{"formula": "LiSc(CN2)2", "sg": "C2/m", "xc": "DFT-HSE06", "calculated least direct gap [eV]": 4.09}
{"formula": "Y3Cu3Sb4", "sg": "I-43d", "xc": "a learned potential, quasi-harmonic to first order, on a structure that the potential relaxed and DFT didn't", "thermal expansion along c at 300 K by a learned potential [10⁻⁶/K]": 12.7}
{"formula": "trigonal CaZn₂P₂", "sg": "P3̄m1", "xc": "GW (G0W0@r2SCAN)", "calculated band gap [eV]": 1.77}
{"formula": "GaAlAs2", "sg": "P-4m2", "xc": "DFT-r2SCAN", "formation energy [eV/atom]": -0.54}